DFT results

trigonal MgZn$_{3}$S$_{2}$Se$_{2}$ [P3m1, #156] by PBE+D3(BJ) => effective mass of electrons 0.16 m0
Ga3AlP3As [Cm], +3% biaxial strain in the (001) plane, other dimensions held by DFT-PBE => effective mass of electrons 0.08 m0
Ba4AlGa3Si4H4 [P3m1] by DFT-PBE => effective mass of electrons 0.30 m0
orthorhombic Sn$_{9}$Si$_{3}$O$_{16}$ [C222, #21], -1.5% biaxial strain in the (001) plane by r2SCAN+rVV10 => effective mass of electrons 0.47 m0
tetragonal Cs$_{2}$PbSnBr$_{6}$ [P4/m, #83] by RPBE => effective mass of electrons 0.23 m0
orthorhombic Ba$_{2}$ZrTiO$_{6}$ [Pmm2, #25] by vdW-DF-cx => effective mass of electrons 0.69 m0
wurtzite MgTe [P63mc], +1.5% biaxial strain in the (0001) plane by rSCAN => effective mass of electrons 0.19 m0
14H-SiC [P3m1, #156], +3% biaxial strain in the (0001) plane by GFN1-xTB (tight binding) => effective mass of electrons 0.64 m0; vs expt.: unstrained SiC (phase not stated): electron mass = 0.6 m_e (mean value)
monoclinic KCuH$_{2}$O$_{2}$ [C2, #5] by DFT-PBEsol => effective mass of electrons 0.88 m0
WMoS$_{4}$, nanosheet, +0.5% biaxial strain in its plane by DFT-r2SCAN => effective mass of electrons 0.36 m0
Pb2ZrSnO6 [I4mm] by DFT-PBE => effective mass of electrons 0.31 m0
rhombohedral Ga$_{2}$Al$_{3}$P$_{2}$As$_{3}$ [R3m, #160], +2% uniaxial strain along [1-100] by DFT (LDA) => effective mass of electrons 0.12 m0
W4S5Se3 [P3m1], -1% biaxial strain in the (0001) plane by DFT (LDA) => effective mass of electrons 0.56 m0
zinc-blende ZnSe [F$\bar{4}$3m, #216], +3.6% biaxial strain in the (001) plane by DFT-PBEsol => effective mass of electrons 0.08 m0; vs expt.: unstrained ZnSe (cubic, F-43m): electron mass = 0.16 m_e
tetragonal CsCuTiN$_{2}$ [P$\bar{4}$m2, #115] by DFT-PBEsol => effective mass of electrons 0.55 m0
monoclinic WMo$_{3}$O$_{12}$ [Pm, #6], +1.5% shear strain between [010] and [100] by DFT (LDA) => effective mass of electrons 0.84 m0
rhombohedral Al$_{2}$O$_{3}$ [R3m, #160], +2.4% uniaxial strain along [0001] by PW91 => effective mass of electrons 0.36 m0
rhombohedral Bi$_{3}$SbSe$_{6}$ [R3m, #160] by DFT-r2SCAN (remark: doubtful: the gap is so narrow that the bands may be inverted) => effective mass of electrons 0.12 m0
trigonal Sb$_{2}$O$_{3}$ [P$\bar{3}$m1, #164] by DFT-PBE => effective mass of electrons 0.24 m0
orthorhombic SnGe$_{2}$SiO$_{8}$ [Immm, #71] by AM05 => effective mass of electrons 0.24 m0
monoclinic YScTa$_{2}$O$_{8}$ [P2, #3] by DFT (LDA) => effective mass of electrons 1.82 m0
orthorhombic NaLaTi$_{2}$O$_{6}$ [Pmm2, #25], at 10 GPa by DFT-PBE (remark: doubtful) => effective mass of electrons 0.55 m0
monoclinic Zn$_{2}$GaAl$_{3}$O$_{8}$ [Cm, #8] by SCAN => effective mass of electrons 0.33 m0
monoclinic CuBiBr$_{2}$I$_{2}$ [P2/m, #10] by LDA+U => effective mass of electrons 0.42 m0
CdI$_{2}$, nanosheet, -1% biaxial strain in its plane by DFT (LDA) => effective mass of electrons 0.42 m0
orthorhombic Ge$_{3}$Si$_{3}$N$_{8}$ [Imm2, #44] by PBE+D3(BJ) => effective mass of electrons 0.37 m0
cubic Ba$_{2}$TiMnO$_{6}$ [Fm$\bar{3}$m, #225] by DFT-PBEsol (remark: not the ground state; doubtful) => effective mass of electrons 0.58 m0
rhombohedral PbCdSe$_{2}$ [R$\bar{3}$m, #166], +3% biaxial strain in the (0001) plane by DFT-PBEsol (remark: doubtful: the gap is so narrow that the bands may be inverted) => effective mass of electrons 0.18 m0
monoclinic Sn$_{3}$Pb$_{5}$Se$_{7}$Te [Pm, #6] by TASK (remark: doubtful) => effective mass of electrons 0.21 m0
SnO, nanosheet by WC => effective mass of electrons 0.43 m0
ScNbO4 [P-4m2] by DFT-PBEsol (remark: doubtful) => effective mass of electrons 0.60 m0
orthorhombic Sb$_{4}$Se$_{3}$Te$_{3}$ [Pmn2$_{1}$, #31], -0.5% biaxial strain in the (010) plane by PBE+D3(BJ) (remark: doubtful: the k-points may have missed a band edge, or a crossing of bands) => effective mass of electrons 0.17 m0